Simulation summary

Be1 Eu1 Gd2 O5 (P21/c) / r2SCAN / particle elongation (Gibbs–Wulff construction) 1.002 / flatness of the equilibrium crystal shape 1.16 / fractional area of the dominant set of symmetry-equivalent faces on the Wulff polyhedron 20 % / area-weighted mean surface energy from the Wulff construction 1.27 J/m² / nanoparticle formation energy (size 5 nm) -3.300 eV/atom / sphericity of the Wulff shape 0.94
Al2 Ge1 La2 (Cmcm), temperature: 300 / Boltzmann equation in r2SCAN+rVV10 (remark: without scattering by electrons or spins; metallic, and in good metals electrons carry most of the heat; the lattice part leaves out scattering by electrons, so may be too high) / BTE-calculated mean phonon thermal conductivity κph at 300 K using the r²SCAN functional 4.66 W/m-K / 300 K lattice thermal conductivity (LTC) in the lowest-κ direction from r2SCAN Boltzmann transport calculations 3.20 W/m-K / r2SCAN Boltzmann-transport lattice thermal conductivity anisotropy (highest/lowest direction) at 300 K 1.85
B1 K1 N2 Na2 (I4/mmm) / r2SCAN / theoretical Eg^dir 2.83 eV
B4 Ba1 Se7 (Pmn21) / HSE06 / theoretical Eg^dir 3.06 eV / theoretical fundamental gap including spin–orbit effects 2.95 eV
Ge1 Li2 Te4 Tl2 (Fmm2) / r2SCAN+rVV10 / crystal density 6.39 g/cm^3 / E_hull (compound itself excluded from the hull) 21 meV/atom / atomisation energy per atom 2.98 eV/atom
KLiSi2O5 (P21) / r2SCAN+rVV10 / conduction-band density of states effective mass 0.50 m0 / DOS effective mass md* for holes 19.51 m0 / minimum interband spacing to the next-higher band over near-edge electron states 2.25 eV / electron effective mass in the lightest direction 0.49 m0 / maximum directional electron effective mass 0.54 m0 / energy of the lowest opposite-spin conduction state above the conduction band minimum 0.00 eV
Na1 Pr1 Se2 (R-3m), copper interstitial / r2SCAN+rVV10 (remark: in a cell of 12 atoms, may include the filling of a band) / binding energy (BE) of one additional Cu atom -1.73 eV
Hf6CN2 (P-31m), (0001) surface / r2SCAN / electron work function 4.72 eV
TaZnAl (Amm2), (100) surface / RPBE (remark: on the Ta side of (100), with the saddle 1.02 eV below the gas) / RPBE energy barrier for dissociative chemisorption of CO2(g) 0.00 eV
Lu4 O9 Ra3 (R-3) / r2SCAN+rVV10 / magnetic moment 0.00 μB per atom
Pd4SnSb (Pnma), (012) surface / r2SCAN / specific surface energy 0.97 J/m²
Ag9 Cu31 (P1) / r2SCAN / average volume per atom 12.8 Å^3/atom
Os5 Si4 Zn1(001) slab (P4/mmm) / r2SCAN (remark: on the Os side of (001), with the saddle 0.15 eV below the gas) / r²SCAN barrier height Eb for dissociative chemisorption of gaseous N2 0.00 eV
B4 Rh4 Th1 (P42/nmc) / r2SCAN / bulk modulus 249 GPa
defect zinc-blende Si3P4 / the study of doping limits (r2SCAN+rVV10, against HSE06's band edges) / CBM energy minus n-type Fermi-level pinning energy -1.57 eV / VBM-referenced Fermi energy at the hole-doping limit 0.11 eV / lower of the n-type and p-type doping limits -1.57 eV
Ca3 Co4 Ge4 (I-43m) / r2SCAN / particle elongation (Gibbs–Wulff construction) 1 / flatness of the equilibrium crystal shape 1 / area-weighted mean surface energy from the Wulff construction 1.31 J/m² / nanoparticle formation energy (size 5 nm) -0.261 eV/atom / sphericity of the Wulff shape 0.98 / A({100})/A_total from the Wulff construction 0.0 %